Computed values

ZrC (zirconium(IV) carbide) (Fm-3m, no. 225), Cu replacing Zr (CuZr) / RPBE on r2SCAN geometries (remark: not checked against measurements) / heat of solution of copper (references: bulk Cu and bulk Zr) 6.78 eV
interstitial Au in amorphous Ta36Si14N50, relaxed from the largest voids, mean over sites / PBEsol on r2SCAN geometries (remark: not checked against measurements; a learned potential made the glass; the glass settled further at some sites) / solution energy relative to bulk Au 0.90 eV
Si46N32C26H28 model of a-SiCN:H at 21 at% H, one H2O molecule, at one cell's lowest site, centred 1.9 Å from the nearest atom of the undisturbed glass, closest contact H to H 1.59 Å / PBE0-D3(BJ) on r2SCAN+rVV10 geometries (remark: not checked against measurements; the glass is a bond-switching model; for the intact gas, which may also react with the glass) / gas insertion energy E_ins (w.r.t. the free gas, negative for binding) -0.56 eV
NiAl (nickel monoaluminide) (Pm-3m, no. 221), bound P–vacancy pair, with the vacancy on the Al site,, P next to 8 Ni and 6 Al, including the vacancy's formation, P taken from PH3 with release of H2, removed Al referred to the pure element / r2SCAN meta-GGA (remark: not checked against measurements) / solution energy without ZPE correction 1.20 eV / ZPE-corrected solution energy 1.00 eV
interstitial Sn in amorphous Al2O3, charge 0, mean over cells' lowest sites / DD-PBE0 on r2SCAN geometries (remark: not checked against measurements; a learned potential made the glass) / solution energy relative to a free Sn atom 0.18 eV
Si3N4 glass, one Ar atom, at one cell's lowest site, centred 2.28 Å from the nearest atom of the undisturbed glass, closest contact Ar to N 2.54 Å / rev-vdW-DF2 on r2SCAN+rVV10 geometries (remark: not checked against measurements; a learned potential made the glass) / gas insertion energy E_ins (w.r.t. the free gas, negative for binding) 2.39 eV
amorphous SiOC (9 at.% C, no H, modeled as Si42C10O64), one NO molecule, at one cell's lowest site, centred 3.12 Å from the nearest atom of the undisturbed glass, closest contact N to O 2.96 Å / r2SCAN+rVV10 (remark: not checked against measurements; the glass is a bond-switching model; the search can miss sites where the gas takes an electron or reacts) / gas insertion energy E_ins (w.r.t. the free gas, negative for binding) -0.35 eV / zero-point vibrational energy (ZPVE) correction to the solution energy 0.03 eV
TiAl3 (titanium trialuminide) (I4/mmm, no. 139), Ni replacing Al (NiAl), the lowest of the inequivalent sites, rich limits set by the pure elements or spontaneous vacancies, ignoring other compounds / r2SCAN meta-GGA (remark: not checked against measurements) / dissolution energy of Ni from bulk Ni (Ti-rich) 0.01 eV / dissolution energy of Ni from bulk Ni (Al-rich) 0.59 eV
tetragonal TiAlN₂ (I4₁/amd), substitutional gold impurity at the nitrogen site, ordered phase of the alloy / r2SCAN meta-GGA (remark: not checked against measurements) / heat of solution of gold (references: bulk Au, N2) 10.27 eV
amorphous Al2SiO5, one Ar atom, at one cell's lowest site, centred 2.46 Å from the nearest atom of the undisturbed glass, closest contact Ar to O 2.73 Å / r2SCAN on r2SCAN+rVV10 geometries (remark: not checked against measurements; a learned potential made the glass) / gas insertion energy E_ins (w.r.t. the free gas, negative for binding) 0.54 eV
IrO2 (iridium(IV) oxide) (P42/mnm, no. 136), H interstitial defect (H_i), most stable site, H next to 1 O, H taken from H2 gas / PBEsol on rescaled r2SCAN geometries (remark: not checked against measurements) / solution energy without ZPE correction 0.09 eV / ZPE-corrected solution energy (ZPE from r2SCAN) 0.28 eV
interstitial Ru in amorphous La2O3, charge +2, Fermi level at mid-gap, mean over cells' lowest sites / HSE06 on r2SCAN geometries (remark: not checked against measurements; a learned potential made the glass; the glass settled further in some cells; this method may prefer other sites) / solution energy relative to a free Ru atom -4.85 eV
interstitial W in amorphous Pd78Cu6Si16, relaxed from the largest voids, mean over sites / RPBE on r2SCAN geometries (remark: not checked against measurements; a learned potential made the glass) / solution energy relative to bulk W 1.07 eV / E_sol at the saddle point of the easiest hop, referenced to bulk W 1.92 eV
interstitial Mo in amorphous Hf41Si11N48, relaxed from the largest voids, mean over sites / r2SCAN meta-GGA (remark: not checked against measurements; a learned potential made the glass) / solution energy relative to bulk Mo 1.34 eV
Ru2Al3 (I4/mmm, no. 139), bound Cl–vacancy pair, with the vacancy on the Ru site,, Cl next to 4 Ru and 5 Al, one Al atom moved from its own site to a site of Ru, including the vacancy's formation, Cl taken from HCl with release of H2, removed Ru referred to the pure element / RPBE on rescaled r2SCAN geometries (remark: not checked against measurements) / solution energy without ZPE correction 4.91 eV / ZPE-corrected solution energy (ZPE from r2SCAN) 4.92 eV
isolated Cu atom dissolved in borosilicate glass (B/Si = 4/15), charge +1, Fermi level at mid-gap, mean over cells' lowest sites / r2SCAN+rVV10 on r2SCAN geometries (remark: not checked against measurements; the glass is a bond-switching model) / solution energy relative to bulk Cu 2.04 eV / solution energy relative to a free Cu atom -2.10 eV
TiN (titanium(III) nitride) (Fm-3m, no. 225), Ar interstitial defect (Ar_i), most stable site, Ar taken from Ar gas / PBEsol on rescaled r2SCAN geometries (remark: not checked against measurements; the small cell strains the interstitial, raising its energy) / solution energy without ZPE correction 14.17 eV / ZPE-corrected solution energy (ZPE from r2SCAN) 14.22 eV
interstitial Ag in amorphous Cu50Zr50, relaxed from the largest voids, mean over sites / PBEsol on r2SCAN geometries (remark: not checked against measurements; a learned potential made the glass) / solution energy relative to bulk Ag 0.49 eV
interstitial Mo in amorphous Si2N2O, charge 0, mean over cells' lowest sites / r2SCAN+rVV10 on r2SCAN geometries (remark: not checked against measurements; a learned potential made the glass; the guest binds to a flaw of the glass in some cells; the glass settled further in some cells) / solution energy relative to bulk Mo 2.54 eV / solution energy relative to a free Mo atom -3.44 eV
phosphorus-doped oxide (PSG) with 1 P per 8 Si (Si32P4O74 cell), one Ne atom, at one cell's lowest site, centred 2.93 Å from the nearest atom of the undisturbed glass, closest contact Ne to O 2.94 Å / rev-vdW-DF2 on r2SCAN+rVV10 geometries (remark: not checked against measurements; the glass is a bond-switching model) / gas insertion energy E_ins (w.r.t. the free gas, negative for binding) -0.10 eV
NbN (P-6m2), interstitial Cu / optB86b-vdW on r2SCAN geometries (remark: not checked against measurements) / solution energy of Cu relative to bulk Cu 6.92 eV
an extra Ni atom in amorphous Ni60Nb40, relaxed from the largest voids, mean over sites / RPBE on r2SCAN geometries (remark: not checked against measurements; a learned potential made the glass) / solution energy relative to bulk Ni 0.08 eV
an extra Mg atom in amorphous MgSiO3, charge +2, Fermi level at mid-gap, mean over cells' lowest sites / DD-PBE0 on r2SCAN geometries (remark: not checked against measurements; a learned potential made the glass; the glass settled further in some cells) / solution energy relative to a free Mg atom -4.72 eV
ZrN (zirconium(III) nitride) (Fm-3m, no. 225), Ag interstitial defect (Ag_i) / r2SCAN meta-GGA (remark: not checked against measurements; it pushes an atom of N off its site) / solution energy of Ag relative to bulk Ag 10.32 eV